Calculated properties

formula & method & valence offset (film less substrate) [eV] & conduction offset (film less substrate) [eV] \\
\hline
rhombohedral AlF3(01-12) on tetragonal MgF2(100) & r2SCAN+rVV10 with HSE06 band edges & -0.000267 & 1.11 \\
I41/amd HfSiO4(100) on F-43m AlSb(110) & r2SCAN+rVV10 with HSE06 band edges & -4.77 & 0.962 \\
cubic La2Hf2O7(110) on cubic BN(110) & r2SCAN+rVV10 with HSE06 band edges & -0.815 & -0.703 \\
orthorhombic YF3(101) on trigonal MgBr2(0001) & r2SCAN+rVV10 with HSE06 band edges & -2.81 & 2.04 \\
cubic IrP3(100) on cubic CsPbCl3(100) & r2SCAN+rVV10 with HSE06 band edges & 0.132 & -0.725 \\
cubic CaTe(100) on cubic Si(111) & r2SCAN+rVV10 with HSE06 band edges & -1.10 & -0.189 \\
TiO2(112) (I4_1/amd) on cubic AlAs(110) & r2SCAN+rVV10 with HSE06 band edges & -3.13 & -1.52 \\
tetragonal LaOF(100) on cubic Ge(110), fit 3 & r2SCAN+rVV10 with HSE06 band edges & -4.04 & 1.68 \\